{"compound": "MgCdZn2O4", "space_group": "Pmm2, #25", "system": "-3% biaxial strain in the (100) plane, other dimensions held", "method": "PBE", "remark": "doubtful", "directionally averaged hole effective mass (harmonic mean) [m₀]": 0.543}
{"compound": "SnO2", "space_group": "P6222", "system": "on the lattice of TiO2", "method": "mBJ", "remark": "doubtful", "directionally averaged hole effective mass (harmonic mean) [m₀]": 5.234}